Simulation summary

At the HSE06 ΔSCF on r2SCAN+rVV10 geometries level, a surface Zn atom (bonded to 2 O, and to 2 F of the adsorbate; 0.1 Å below the adsorbate-free surface's top heavy atom) beside reacted MoF6 (split into F5MoO (with O from the slab, on Zn) and F (on Zn)) on bare w-ZnO(10-10) (coverage 0.75 per nm²) (remark: its lab check passed, but had no case like this; its calibration, in a metal, may not carry over; other products may be lower) shows a core-level Zn 2p3/2 binding energy (from the vacuum level of the adsorbate-free surface, calibrated to one measured line) of 1027.18 eV.
At the r2SCAN ΔSCF on r2SCAN+rVV10 geometries level, a surface Zn atom (bonded to 3 S, and to S of the adsorbate; 0.2 Å below the adsorbate-free surface's top heavy atom) beside intact adsorbed EtSH on bare zinc-blende ZnS(110) (coverage 0.82 per nm²) (remark: its lab check passed, but had no case like this; its calibration, in a metal, may not carry over) shows a core-level Zn 2p3/2 binding energy (from the vacuum level of the adsorbate-free surface, calibrated to one measured line) of 1027.20 eV.
At the PBEsol ΔSCF on r2SCAN+rVV10 geometries level, a Zn atom (in C2H5Zn; bonded to C, and to 2 O of the surface) of the adsorbed product of the step O-H* + ZnEt2 → O-ZnEt* + C2H6 on chlorinated α-Al2O3(0001) surface with 5.1 nm⁻² terminal Cl and 5.1 nm⁻² bridging OH (coverage 0.73 per nm²) (remark: its lab check passed, but had no case like this; its calibration, in a metal, may not carry over; the product may have lower forms) shows a core-level Zn 2p3/2 binding energy (from the vacuum level of the adsorbate-free surface, calibrated to one measured line) of 1028.66 eV.
At the HSE06 ΔSCF on r2SCAN+rVV10 geometries level, a Zn atom (in C2H5Zn; bonded to C, and to 2 S of the surface) of the adsorbed product of the step S-H* + ZnEt2 → S-ZnEt* + C2H6 on Ge(100)-(2×1) with every dimer capped by one SH and one H, the SH groups aligned on one side of the row (coverage 0.78 per nm²) (remark: its lab check passed, but had no case like this; its calibration, in a metal, may not carry over; the product may have lower forms) shows a core-level Zn 2p3/2 binding energy (from the vacuum level of the adsorbate-free surface, calibrated to one measured line) of 1026.94 eV.
At the r2SCAN ΔSCF on r2SCAN+rVV10 geometries level, a surface Zn atom (bonded to 5 O; 3.2 Å below the adsorbate-free surface's top heavy atom) beside the adsorbed product of the step O-H* + O-AlMeCl* → (O)2AlCl* + CH4 (earlier: AlMe2Cl monomer binds at O-H and loses Me as CH4) on amorphous InGaZnO4 with 6.9 OH groups/nm² (coverage 0.86 per nm²) (remark: its lab check passed, but had no case like this; one small patch, and a learned potential made the glass; the surface is metastable, as it has a lower form; its calibration, in a metal, may not carry over; the product may have lower forms) shows a core-level Zn 2p3/2 binding energy (from the vacuum level of the adsorbate-free surface, calibrated to one measured line) of 1026.06 eV.